{"compound": "amorphous InGaZnO₄", "system": "O atom (neighbours In at 2.05 Å (which has 5 O), In at 2.09 Å (6 O), In at 2.16 Å (6 O); 2.6 Å from the defect) at interstitial H (charge -1; as H on metal; nearest metals In at 1.7 Å, Ga at 2.4 Å, In at 2.6 Å, In at 3.1 Å and In at 3.2 Å)", "method": "HSE06 ΔSCF on r2SCAN geometries", "remark": "not checked against measurements; a learned potential made the glass; usually not the lowest form at this charge; without the cell's charged background, about 0.2 eV higher per unit of positive charge", "core-level O 1s binding-energy shift (relative to its element's mean in the defect-free film) [eV]": -0.56}
{"compound": "an O vacancy near the interface of amorphous Al2O3 on amorphous SiO2", "system": "1.2 Å into the amorphous Al2O3 from interface 2, at a site bonded to 2 Al, Fermi level at the VBM of amorphous Al2O3, against O2 molecules", "method": "HISS", "remark": "one site in one model; not checked against measurements", "formation energy (charge +1) [eV]": 3.09, "formation energy (charge 0) [eV]": 6.10}
{"compound": "bare Pt(111)", "system": "one impact of a neutral 4 eV Xe atom, incident at 45° from the normal, on a line that passes 1.34 Å from Pt at the top and 1.03 Å from Pt at the top, slab at 0 K, depths below the host's highest atom, negative above it", "method": "r2SCAN molecular dynamics", "remark": "one trajectory, not a mean", "distance from the projectile to its nearest atom (at 1.3 fs) [Å]": 4.44, "distance from the projectile to its nearest atom (at 27.2 fs) [Å]": 3.95, "distance from the projectile to its nearest atom (at 53.6 fs) [Å]": 3.48, "distance from the projectile to its nearest atom (at 80 fs) [Å]": 3.08, "distance from the projectile to its nearest atom (at 107 fs) [Å]": 2.79, "distance from the projectile to its nearest atom (at 136.1 fs) [Å]": 2.64}
{"compound": "O-O dimer formed by self-trapped holes (peroxide, defect charge +2) in an amorphous oxide with cation ratio In:Ga:Zn = 3:2:1", "system": "charge +2, as a peroxide ion, with O bonded to Zn at 2.04 Å, In at 2.31 Å, In at 2.41 Å, and O bonded to Ga at 2.13 Å, In at 2.24 Å", "method": "r²SCAN", "remark": "a learned potential made the glass; the holes would rather be in the valence band", "O-O bond length [Å]": 1.497, "highest harmonic wavenumber of the defect's atoms, with the host held [cm-1]": 839, "mean Bader charge of that O [e]": -0.72}
{"compound": "a-C:H with 36 at.% H (modeled as C₉₆H₅₄)", "system": "reaction C=C + H2O → C(OH)-CH of one molecule with one C=C bond, at one 1.34 Å bond picked as typical, with the attacked C bonded to 1 H and 2 C, and the double bond's other C to 1 H and 2 C at angles of 119° and 121° to the bond", "method": "r2SCAN+rVV10", "remark": "the glass is a bond-switching model", "computed gap of the cell at Γ (before the molecule comes) [eV]": 2.74, "computed gap of the cell at Γ (with the molecule beside it, before it reacts) [eV]": 2.83, "computed gap of the cell at Γ (at the transition state) [eV]": 2.09, "computed gap of the cell at Γ (in the product) [eV]": 2.66}
{"compound": "polar o-Hf₀.₅Zr₀.₅O₂ with 3.12% of the cations replaced by Zn and 1.56% of the O sites left vacant as compensation", "system": "(001) layer strained biaxially by 0%, random alloy modelled by a single Zr₁₆Hf₁₅ZnO₆₃ SQS, no domain walls, long axis as 1 and polarization direction as 3, fluorite taken as the nonpolar reference", "method": "PBEsol", "remark": "not checked against measurements", "elastic constant C44 [GPa]": 79, "elastic constant C55 [GPa]": 79, "elastic constant C66 [GPa]": 114}
{"compound": "polar orthorhombic (Pca21) HfO2 with Gd on 6.25% of the cation sites and compensating vacancies on 1.56% of the O sites", "system": "(111) film at -2% biaxial strain, one quasi-random Hf30Gd2O63 cell, single domain, axis 1 the long one and 3 along the polarization as counted from fluorite", "method": "PBEsol", "remark": "not checked against measurements", "piezoelectric constant d33,f of a clamped film (along its normal) [pm/V]": -3.21}
{"compound": "amorphous TiO₂ with 4.1 OH per 100 Å² of surface", "system": "reaction O-H* + Ru(chd)(CO)3 → O-Ru(CO)3(chd·H)* (Ru(chd)(CO)3 = tricarbonyl(1,3-cyclohexadiene)ruthenium), 1.46 nm² of surface per supercell", "method": "rev-vdW-DF2//r2SCAN+rVV10", "remark": "not checked against measurements; one patch of a glass that a learned potential made", "reaction energy (from the separated reactants to the adsorbed products) [eV]": -0.82}
{"compound": "gas-phase oxidative addition of CH₃OH to Rh(acac) to form RhH(CH₃O)(acac)", "system": "acac: acetylacetonate", "method": "ωB97X-D3(BJ)", "remark": "a ground state's spin is unsure", "reaction entropy at 298 K and 1 bar [J/(mol K)]": -190.1, "zero-point contribution to the reaction enthalpy [kJ/mol]": -3.4}
{"compound": "α-quartz SiO2", "space_group": "P3221", "system": "Os on Si's site, net spin 0 μB at charge 0 and 1 μB at charge -1, in a metastable form at charge -1", "method": "DD-r2SCAN", "remark": "the spin is unsure; a lower electronic state was found", "transition level above valence band (0/-1) [eV]": 6.61, "transition level below conduction band (0/-1) [eV]": 3.97}
{"compound": "gaseous Mo(PF3)", "system": "name: (trifluorophosphine)molybdenum", "method": "ωB97M-V//ωB97X-D3(BJ)", "remark": "a ground state's spin is unsure", "electronic energy of the septet relative to the quintet [eV]": 0.00}
{"compound": "gas-phase dissociation BH2(NMe3)⁺ → BH2⁺ + NMe3", "method": "ωB97M-V//ωB97X-D3(BJ)", "remark": "not checked against measurements", "dissociation energy at 0 K [eV]": 4.77}
{"compound": "reaction Ir(C2H4)2Cp(g) → Ir(s) + 23/4 C(s) + 13/4 CH4(g)", "method": "rev-vdW-DF2", "remark": "this method missed its lab check, putting depositions too far uphill", "electronic reaction energy [eV]": -5.13, "reaction free energy with each gas at 1 bar (200 °C) [eV]": -6.44, "reaction free energy with each gas at 1 bar (300 °C) [eV]": -6.68, "reaction free energy with each gas at 1 bar (400 °C) [eV]": -6.92}
{"compound": "amorphous indium gallium zinc oxide with an atomic ratio of In:Ga:Zn = 2:3:1", "system": "H that isn't a hydroxyl's at an O vacancy holding one H (charge 0; with one electron trapped on metals)", "method": "LAK on r2SCAN geometries", "remark": "not checked against measurements; a learned potential made the glass; such forms are almost never the stable ones; some sites may ionize in a larger cell", "isotropic ¹H hyperfine coupling (mean over 8 sites) [MHz]": 84, "isotropic ¹H hyperfine coupling (lowest of 8 sites) [MHz]": 4, "isotropic ¹H hyperfine coupling (highest of 8 sites) [MHz]": 270, "scatter (1σ) of the isotropic ¹H hyperfine coupling (over 8 sites) [MHz]": 99}
{"compound": "Ti", "space_group": "P6₃/mmc, #194", "system": "silver interstitial migration", "method": "PBEsol on r2SCAN geometries", "remark": "not checked against measurements", "solution energy at the highest saddle (against bulk Ag) [eV]": 3.21, "energy of the true interstitial above the lowest form, where it takes a host atom's site [eV]": 0.53}
{"compound": "Al-substituted R3m InGaZnO₄ (Zn-site fraction 6.25%, dopant density 7.7×10²⁰ cm⁻³)", "system": "ordered uncharged dopants in a crystal with separate gallium and zinc layers, r2SCAN-optimized lattice of the undoped material, spin-orbit effects ignored", "method": "LAK on r2SCAN geometries", "remark": "not checked against measurements", "dopant scattering potential for electrons (rms matrix element times cell volume, between states 0.60 Å⁻¹ apart and 1.09 eV from the band edge) [eV Å³]": 3}
{"compound": "polar o-HfO₂ with 6.25% of the cations replaced by Y and 1.56% of the O sites left vacant as compensation", "system": "zero pressure, one Hf₃₀Y₂O₆₃ SQS", "method": "LDA", "remark": "not checked against measurements", "Hill bulk modulus [GPa]": 230, "Hill shear modulus [GPa]": 110}
{"compound": "amorphous indium gallium zinc oxide with an atomic ratio of In:Ga:Zn = 4:2:3", "system": "O atom (of a hydroxyl; neighbours Zn at 1.97 Å (which has 4 O), In at 2.15 Å (5 O), Zn at 2.24 Å (4 O); H at 1.005 Å; 1.0 Å from the defect) at interstitial H (charge +1; as a hydroxyl; nearest metals Zn at 2.4 Å, In at 2.5 Å, Zn at 2.6 Å, In at 2.7 Å and Ga at 3.0 Å), broadened by 1 eV, energy scale aligned to the experimental peak of ZnO", "method": "r2SCAN with half a core hole", "remark": "such values missed their lab check; a learned potential made the glass", "onset of the O K-edge absorption (where the cross-section reaches 0.25 Mb) [eV]": 533.02, "centroid of the O K-edge absorption (over 528 to 548 eV) [eV]": 540.10, "peak energy of the O K-edge absorption (1st of 2 peaks) [eV]": 536.0, "peak energy of the O K-edge absorption (2nd of 2 peaks) [eV]": 540.3}
{"compound": "the gas-phase reaction [Sr(acac)2]2 → 2 Sr(acac)2", "system": "acac: acetylacetonato", "method": "a collision-limit estimate on r2SCAN-D4//PBE0-D3(BJ)", "remark": "not checked against measurements", "log10 of an upper bound on the high-pressure rate constant in s⁻¹ (200 °C)": 0.3, "log10 of an upper bound on the high-pressure rate constant in s⁻¹ (300 °C)": 3.6, "log10 of an upper bound on the high-pressure rate constant in s⁻¹ (400 °C)": 5.9}
{"compound": "gas-phase reaction BH2(NiPr2) → BH2 + NiPr2", "method": "ωB97M(2)//PBE0-D3(BJ)", "remark": "not checked against measurements", "bond dissociation enthalpy at 298 K [kJ/mol]": 552.0}
{"compound": "unsupported 8-cation-layer Hf₀.₅Zr₀.₅O₂ (100) slab cleaved from the tetragonal P42/nmc phase", "system": "Miller indices referred to a 3.6 × 3.6 × 5.2 Å cell, alternating Hf and Zr planes, under -1.5% biaxial strain, clean surfaces", "method": "r2SCAN+rVV10", "remark": "not checked against measurements; the film left that phase as it relaxed, and what it became depends on the search", "mean cation Bader charge in cation layer 1 (counted from the surface, mean of both faces) [e]": 2.61, "mean cation Bader charge in cation layer 2 (counted from the surface, mean of both faces) [e]": 2.64, "mean cation Bader charge in cation layer 3 (counted from the surface, mean of both faces) [e]": 2.65, "mean cation Bader charge in cation layer 4 (counted from the surface, mean of both faces) [e]": 2.66}
{"compound": "amorphous In-Ga-Zn oxide (In:Ga:Zn = 1:4:1)", "system": "O atom (bonded to 2 In and 2 Ga; 2.50 Å from the defect) at an O vacancy holding one H (charge -1; as H on metal; the missing O was bonded to 1 In and 2 Ga; nearest metals Ga at 1.7 Å, In at 1.8 Å, Ga at 2.3 Å, Ga at 3.2 Å and Ga at 3.3 Å)", "method": "r²SCAN", "remark": "such values missed their lab check; a learned potential made the glass; metals trap two of the electrons, and in HSE06 such forms are almost never as stable as charge +1", "quadrupole coupling C_Q of ¹⁷O [MHz]": 3.26, "field-gradient asymmetry η": 0.64}
{"compound": "GaN", "system": "Hᵢ–P_N center, charge -1, atom: N with 4 Ga at 1.91 to 1.99 Å, 2.4 Å from the defect", "method": "HSE06 ΔSCF on r2SCAN geometries", "remark": "such values missed their lab check", "core-level N 1s binding-energy shift (relative to the perfect crystal) [eV]": -0.95}
{"compound": "an isolated pair of neutral N and Rb atoms", "system": "lowest electronic state found, head-on collision, by centre-of-mass energy", "method": "scalar-relativistic PBE0", "remark": "not checked against measurements", "distance of closest approach (at 1000 eV) [Å]": 0.4079, "distance of closest approach (at 3000 eV) [Å]": 0.260}